Computed values

Q: What does r²SCAN+SOC give for RaFeIO6 (space group P312)?
A: The orbital moments (spins along [−0.09 0 1], Fe) is 0.015 μB and the orbital moments (spins along [1 0 0.07], Fe) is 0.015 μB.

Task: estimate the r²SCAN+SOC result for Al3RhFe2 (space group P4/mmm, #123).
Answer: orbital moments (spins along a, Fe) 0.055 μB and orbital moments (spins along c, Fe) 0.057 μB

Q: What does r²SCAN+SOC give for Ta2Fe3Sn (space group P63/mmc)?
A: The orbital moments (spins along c, Ta) is 0.012 μB and the orbital moments (spins along a, Ta) is -0.019 μB.

Task: estimate the r²SCAN+SOC result for Ti2Co2IrPtZn2 (space group P-4m2).
Answer: orbital moments (spins along c, Ir) 0.019 μB, orbital moments (spins along c, Pt) 0.010 μB, orbital moments (spins along [110], Ir) 0.018 μB and orbital moments (spins along [110], Pt) 0.010 μB

Q: What does r²SCAN+SOC give for Rh4Fe3Ti (space group P4/mmm, #123)?
A: The orbital moments (spins along c, Ti) is -0.013 μB, the orbital moments (spins along c, Rh) is 0.051 μB, the orbital moments (spins along a, Ti) is -0.010 μB and the orbital moments (spins along a, Rh) is 0.053 μB.

Task: estimate the r²SCAN+SOC result for ScCoP (space group Pnma).
Answer: orbital moments (spins along a, Sc) -0.008 μB, orbital moments (spins along b, Sc) -0.009 μB and orbital moments (spins along b, Co) 0.046 μB

Task: estimate the r²SCAN+SOC result for CoBaN3 (space group Cmcm, #63).
Answer: orbital moments (spins along a, Co) 0.038 μB and orbital moments (spins along b, Co) 0.039 μB

Task: estimate the r²SCAN+SOC result for CsMnI3 (space group P63/mmc).
Answer: orbital moments (spins along c, Mn) 0.028 μB and orbital moments (spins along [120], Mn) 0.028 μB

Q: What does r²SCAN+SOC give for Al2Ir3Fe (space group P4/mmm, #123)?
A: The orbital moments (spins along c, Fe) is 0.065 μB and the orbital moments (spins along a, Fe) is 0.079 μB.

Q: What does r²SCAN+SOC give for FeTaHf2 (space group P4/mmm, #123)?
A: The orbital moments (spins along c, Hf) is -0.020 μB, the orbital moments (spins along c, Ta) is -0.020 μB, the orbital moments (spins along a, Hf) is -0.023 μB, the orbital moments (spins along a, Ta) is -0.012 μB and the orbital moments (spins along a, Fe) is 0.026 μB.

Task: estimate the r²SCAN+SOC result for Fe6RhPt (space group P4/mmm).
Answer: orbital moments (spins along c, Pt) 0.129 μB, orbital moments (spins along a, Rh) 0.053 μB and orbital moments (spins along a, Pt) 0.126 μB

Task: estimate the r²SCAN+SOC result for RhNi8Fe2 (space group C2/m, #12).
Answer: orbital moments (spins along [−0.87 0 1], Fe) 0.056 μB, orbital moments (spins along [−0.87 0 1], Rh) 0.038 μB and orbital moments (spins along b, Fe) 0.055 μB

Q: What does r²SCAN+SOC give for MnMgTe4 (space group P21/c, #14)?
A: The orbital moments (spins along [1 0 0.63], Mn) is 0.031 μB and the orbital moments (spins along b, Mn) is 0.026 μB.

Task: estimate the r²SCAN+SOC result for PtRh2Co (space group I-4m2, #119).
Answer: orbital moments (spins along c, Pt) 0.041 μB

Q: What does r²SCAN+SOC give for Ti2Zr3Sb3 (space group P63/mcm, #193)?
A: The orbital moments (spins along c, Ti) is -0.014 μB and the orbital moments (spins along a, Ti) is -0.011 μB.

Q: What does r²SCAN+SOC give for HfFe2Sb (space group Fm-3m, #225)?
A: The orbital moments (spins along c, Fe) is 0.056 μB and the orbital moments (spins along a, Fe) is 0.048 μB.

Task: estimate the r²SCAN+SOC result for FeMgSb (space group P4/nmm, #129).
Answer: orbital moments (spins along c, Fe) 0.089 μB, orbital moments (spins along c, Sb) 0.005 μB, orbital moments (spins along [1 −1 0], Fe) 0.075 μB and orbital moments (spins along [1 −1 0], Sb) 0.003 μB

Q: What does r²SCAN+SOC give for Al3FeMn2 (space group P4/mmm, #123)?
A: The orbital moments (spins along c, Mn) is 0.018 μB, the orbital moments (spins along c, Fe) is 0.056 μB, the orbital moments (spins along a, Mn) is 0.016 μB and the orbital moments (spins along a, Fe) is 0.061 μB.

Task: estimate the r²SCAN+SOC result for TaMnNiPt (space group Pmmm).
Answer: orbital moments (spins along a, Mn) -0.001 μB, orbital moments (spins along a, Ni) -0.010 μB, orbital moments (spins along a, Pt) 0.018 μB and orbital moments (spins along b, Mn) 0.013 μB

Q: What does r²SCAN+SOC give for Pd2NiV (space group I4/mmm, #139)?
A: The orbital moments (spins along [110], V) is 0.009 μB.

Q: What does r²SCAN+SOC give for MnAcO2S (space group Cmcm, #63)?
A: The orbital moments (spins along [−0.05 1 0], Mn) is -0.018 μB and the orbital moments (spins along [1 0.01 0], Mn) is 0.000 μB.

Q: What does r²SCAN+SOC give for CrAsS (space group Pca21)?
A: The orbital moments (spins along c, Cr) is -0.014 μB and the orbital moments (spins along b, Cr) is -0.014 μB.

Task: estimate the r²SCAN+SOC result for Ga2Co2YB (space group P4/mmm, #123).
Answer: orbital moments (spins along c, Y) 0.002 μB and orbital moments (spins along a, Y) 0.006 μB

Task: estimate the r²SCAN+SOC result for V(C4O4)(OH)·3H2O (space group P-1, #2).
Answer: orbital moments (spins along [0.88 1 0.52], V) -0.033 μB and orbital moments (spins along [0.34 −0.77 1], V) -0.031 μB